Simulation summary

hydroxylated α-Al2O3(0001) (15.3 bridging OH/nm²), band of the O-H stretch of hydrogen-bonded OH bonded to two Al (one mode per cell) at the reacting site before the step O-H* + MoF6 → O-MoF5* + HF, slab model with a cell area of 1.4 nm² by r²SCAN+rVV10 (remark: such values missed their lab check in r2SCAN+rVV10; rough for a hydrogen-bonded group) -> anharmonic frequency (Morse estimate) 3375 cm^-1
OH-terminated amorphous SiO2 (4.1 OH nm⁻²), band of the O-H stretch of hydrogen-bonded OH bonded to Si (the 3rd highest in wavenumber of 3 such; one mode per cell) at the reacting site before the step O-H* + O-Hf(C5H5)(NMe2)2* → (O)2Hf(C5H5)(NMe2)* + HNMe2 (earlier: HfCp(NMe2)3 binds at O-H and loses NMe2 as HNMe2), slab model with a cell area of 1.5 nm² by r²SCAN+rVV10 (remark: such values missed their lab check in r2SCAN+rVV10; one small patch, and a learned potential made the glass; rough for a hydrogen-bonded group) -> anharmonic frequency (Morse estimate) 2736 cm^-1